DFT results

Formula  Symmetry  System  Functional  Remark  Result
S6 Se2 Sn3 Zr1  P3m1, trigonal  antimony replacing selenium (SbSe) (next to 3 Zr), 1 of 6 replaced  GAM  doubtful: it includes the strain energy of another functional's geometry  substitution energy 2.2 eV
Al3 Ni4 Zn1  P4/mmm, tetragonal  -  r2SCAN  -  energy of formation -0.6 eV/atom